Calculated properties

Calculations on Cd$_{3}$STe$_{3}$Zn (R3m) with Stillinger-Weber (force field) (remark: without LO-TO splitting) yield a highest phonon wavenumber at q = 0 (without LO–TO splitting) of 341 1/cm.
With PBEsol, we obtain for the hafnium vanadium aluminum carbide HfV$_{3}$Al$_{2}$C$_{2}$ (P3m1) (remark: without LO-TO splitting) a highest phonon wavenumber at q = 0 (without LO–TO splitting) of 690 1/cm.
With MACE-MPA-0 (machine-learned potential), we obtain for TaVNbRu (P4mm) (on the lattice of TaVMoRu) (remark: without LO-TO splitting) a highest phonon wavenumber at q = 0 (without LO–TO splitting) of 286 1/cm.
Calculations on Ba$_{2}$SrCd$_{2}$ intermetallic (P$\bar{3}$m1) with HSE06 (remark: without LO-TO splitting) yield a highest phonon wavenumber at q = 0 (without LO–TO splitting) of 104 1/cm.
Calculations on Tl2SiSe3 (P-1) (-2.4% biaxial strain in the (001) plane) with PBEsol (remark: without LO-TO splitting) yield a highest phonon wavenumber at q = 0 (without LO–TO splitting) of 446 1/cm.
Calculations on NbWV2Ge2 (P4mm) with r2SCAN (remark: without LO-TO splitting) yield a highest phonon wavenumber at q = 0 (without LO–TO splitting) of 330 1/cm.
With vdW-DF3-opt1, we obtain for InBi (indium monobismuthide) (P4/nmm) (remark: without LO-TO splitting) a highest phonon wavenumber at q = 0 (without LO–TO splitting) of 117 1/cm.
Calculations on TiSi2-type Al$_{2}$Ru ((100)-plane biaxial strain: +0.5%) with rev-vdW-DF2 (remark: without LO-TO splitting) yield a highest phonon wavenumber at q = 0 (without LO–TO splitting) of 452 1/cm.
Calculations on Ge$_{2}$HfO$_{8}$Ti (Cmm2) with PBEsol (remark: without LO-TO splitting) yield a highest phonon wavenumber at q = 0 (without LO–TO splitting) of 805 1/cm.
Calculations on Cu3AsS4 (P-43m) (+2.4% biaxial strain in the (001) plane, other dimensions held) with PET-OMAD-S (machine-learned potential) (remark: without LO-TO splitting) yield a highest phonon wavenumber at q = 0 (without LO–TO splitting) of 294 1/cm.
With PBEsol, we obtain for CaO$_{2}$ (calcium dioxide) (Immm) (pressurized to 2.5 GPa) (remark: without LO-TO splitting) a highest phonon wavenumber at q = 0 (without LO–TO splitting) of 919 1/cm.
Calculations on In3Ga2Al2P7 (I-4m2) with HSE06 (remark: without LO-TO splitting) yield a highest phonon wavenumber at q = 0 (without LO–TO splitting) of 455 1/cm.
Calculations on L11-ordered AuCu with r2SCAN (remark: without LO-TO splitting) yield a highest phonon wavenumber at q = 0 (without LO–TO splitting) of 212 1/cm.
Calculations on the lithium zinc aluminum oxide LiZn$_{2}$AlO$_{4}$ (I$\bar{4}$2m) with rigid-ion Morse (force field) (remark: without LO-TO splitting) yield a highest phonon wavenumber at q = 0 (without LO–TO splitting) of 732 1/cm.
Calculations on In$_{2}$SSe$_{5}$Y$_{2}$ (Cm) (uniaxial [001] strain of -4.5%, laterally clamped) with rVV10 (remark: without LO-TO splitting) yield a highest phonon wavenumber at q = 0 (without LO–TO splitting) of 283 1/cm.
Calculations on BGa$_{4}$P$_{4}$Sb (R3m) with PET-MAD-S 1.6 (machine-learned potential) (remark: without LO-TO splitting) yield a highest phonon wavenumber at q = 0 (without LO–TO splitting) of 602 1/cm.
Calculations on GeSc$_{2}$Se (R$\bar{3}$m) (sheared by +2.25% between the [0001] and [1$\bar{1}$00] axes) with HISS (remark: without LO-TO splitting) yield a highest phonon wavenumber at q = 0 (without LO–TO splitting) of 278 1/cm.
With HSE06, we obtain for Ag$_{2}$F$_{6}$Te (P$\bar{3}$1m) (remark: without LO-TO splitting) a highest phonon wavenumber at q = 0 (without LO–TO splitting) of 511 1/cm.
With r2SCAN, we obtain for the manganese osmium silicide Mn$_{2}$OsSi (Pmmm) ((100)-plane biaxial strain: +1.2%) (remark: doubtful; without LO-TO splitting) a highest phonon wavenumber at q = 0 (without LO–TO splitting) of 328 1/cm.
With PET-OMat-S (machine-learned potential), we obtain for BrCl$_{3}$Cs$_{2}$I$_{2}$Pb$_{2}$ (Amm2) (sheared by +1.8% between the [100] and [001] axes) (remark: without LO-TO splitting) a highest phonon wavenumber at q = 0 (without LO–TO splitting) of 205 1/cm.
Calculations on WAs$_{2}$ (tungsten diarsenide) (P6$_{4}$22) with LDA (remark: without LO-TO splitting) yield a highest phonon wavenumber at q = 0 (without LO–TO splitting) of 245 1/cm.
With N12, we obtain for CdCN$_{2}$ (cadmium carbodiimide) (R$\bar{3}$m) (sheared by +4.5% between the [0001] and [11$\bar{2}$0] axes) (remark: without LO-TO splitting) a highest phonon wavenumber at q = 0 (without LO–TO splitting) of 2131 1/cm.
With MACE-MPA-0 (machine-learned potential), we obtain for CdSc2O (R3m) (remark: without LO-TO splitting) a highest phonon wavenumber at q = 0 (without LO–TO splitting) of 355 1/cm.
With r2SCAN, we obtain for Pt2Mo-type Ni$_{2}$V ((001)-plane biaxial strain: -2.4%) (remark: without LO-TO splitting) a highest phonon wavenumber at q = 0 (without LO–TO splitting) of 301 1/cm.
With PBEsol, we obtain for the silver scandium selenide AgScSe$_{2}$ (I$\bar{4}$2d) (in the AgInSe$_{2}$ lattice) (remark: without LO-TO splitting) a highest phonon wavenumber at q = 0 (without LO–TO splitting) of 267 1/cm.
With PET-OMat-S (machine-learned potential), we obtain for TaW$_{5}$Mo$_{2}$ intermetallic (I4/mmm) (remark: without LO-TO splitting) a highest phonon wavenumber at q = 0 (without LO–TO splitting) of 250 1/cm.
Calculations on Ag$_{2}$BaSe$_{4}$Si (I$\bar{4}$2m) ((001)-plane biaxial strain: +1%) with HSE06 (remark: without LO-TO splitting) yield a highest phonon wavenumber at q = 0 (without LO–TO splitting) of 415 1/cm.
Calculations on HfZrNiS4 (Cm) (+2% biaxial strain in the (001) plane) with PBEsol (remark: without LO-TO splitting) yield a highest phonon wavenumber at q = 0 (without LO–TO splitting) of 380 1/cm.
With PBEsol, we obtain for Al$_{4}$N$_{3}$Sb (Pmm2) (in the Al$_{4}$N$_{3}$As lattice) (remark: without LO-TO splitting) a highest phonon wavenumber at q = 0 (without LO–TO splitting) of 722 1/cm.
Calculations on VP$_{4}$ (vanadium tetraphosphide) (C2/c) ((100)-plane biaxial strain: -1.6%) with HSE06 (remark: without LO-TO splitting) yield a highest phonon wavenumber at q = 0 (without LO–TO splitting) of 529 1/cm.
Calculations on MoN (molybdenum mononitride) (P6$_{3}$/mmc) ((10$\bar{1}$0)-plane biaxial strain: -2.4%) with HSE06 (remark: without LO-TO splitting) yield a highest phonon wavenumber at q = 0 (without LO–TO splitting) of 678 1/cm.
With r2SCAN, we obtain for Al$_{3}$BN$_{4}$ (P$\bar{4}$3m) (pressurized to 6 GPa) (remark: without LO-TO splitting) a highest phonon wavenumber at q = 0 (without LO–TO splitting) of 805 1/cm.